Calculations on an adsorbed Au monomer on compressively strained Cu(110) (3%, biaxial) with RPBE (remark: not checked against measurements) yield an activation energy for adatom hopping along the easiest direction of 0.345 eV, a surface migration energy by the hopping mechanism, second easiest direction of 0.667 eV and a barrier for replacement of a surface-layer atom by the adatom (exchange process) of 0.249 eV.

With RPBE, we obtain for an adsorbed Ti monomer on compressively strained W(110) (1.5%, biaxial) (remark: not checked against measurements) an activation energy for adatom hopping along the easiest direction of 0.457 eV.

With rev-vdW-DF2, we obtain for a single Bi atom adsorbed on clean TiC(100) (remark: the same calculation in r2SCAN+rVV10 missed its lab check on barriers) an activation energy for adatom hopping along the easiest direction of 0.175 eV.

Calculations on a single Al adatom on Pt(111) under 1.5% of biaxial tension with r2SCAN+rVV10 (remark: not checked against measurements; the slab's magnetism may be an artefact) yield an activation energy for adatom hopping along the easiest direction of 0.268 eV.